Simulation summary

compound	symmetry	functional	remark	net magnetization [μB/atom]
platinum indium arsenide (Pt5InAs)	P4/mmm, no. 123	r2SCAN	-	0.00
LiSc2Pb	I4/mmm	r2SCAN	-	0.00
AlB2LiO5	C2/c, no. 15	r2SCAN	-	0.00
TaVO5	Pnma	r2SCAN	-	0.00
Tc-Rh compound TcRh2	Cmcm, no. 63	PBEsol	-	0.00
actinium gallium oxide (AcGaO3)	Cm, no. 8	r2SCAN+rVV10	-	0.00
calcium osmium hydride (Ca2OsH7)	Fmm2, no. 42	r2SCAN	-	0.00
calcium metagermanate	C2/c, no. 15	r2SCAN+rVV10	-	0.00
cesium thorate	Cmc21, no. 36	r2SCAN	-	0.00
Tl2BaSrF6	P4mm	HSE06	-	0.00
Sr-Pt-Ga compound SrPt2Ga2	P4/nmm, no. 129	r2SCAN	-	0.00
cotunnite-type ZrO2	Pnma	PBE0	-	0.00
MoO3	P31m	PBEsol	-	0.00
silver selenite	P3, no. 143	rev-vdW-DF2	-	0.00
lithium platinum hydride (Li2Pt2H3)	Pmmm, no. 47	r2SCAN	-	0.00
Sc-Mg-Rh-Pt compound ScMgRhPt	P42/mmc, no. 131	r2SCAN	-	0.00
Ag2HLiS2	R3m, no. 160	PBE	-	0.00
Bi2Te2Se	P-3m1	rev-vdW-DF2	-	0.00
indium zirconium chloride (In2ZrCl6)	Fm-3m, no. 225	r2SCAN+rVV10	-	0.00
yttrium aluminum silicide (Y2AlSi3)	P-6m2, no. 187	r2SCAN	-	0.00
Ba-Be-Pb compound BaBePb3	Pm-3m, no. 221	r2SCAN	-	0.00
thallium carbonate	C2/m, no. 12	HSE06	-	0.00
Nd2W2O7(TeO3)2	P-1	r2SCAN	4f moments left out	0.00
barium bromide	Pca21, no. 29	r2SCAN	-	0.00
cesium indium telluride (CsIn3Te5)	Cm, no. 8	PBE	-	0.00
K3Ta3O6(BO3)2	P-62m	r2SCAN	-	0.00
calcium gold phosphide (CaAuP)	P63/mmc, no. 194	r2SCAN	-	0.00
BaIn6	Cmmm	PBEsol	-	0.00
F6O2PbU	R-3, no. 148	r2SCAN	-	0.00
barium hexafluorosilicate	R-3, no. 148	r2SCAN+rVV10	-	0.00
InSbSi2Te6	R3, no. 146	r2SCAN+rVV10	-	0.00
Na-Pd-Pt compound Na2PdPt	Fm-3m, no. 225	LDA	-	0.00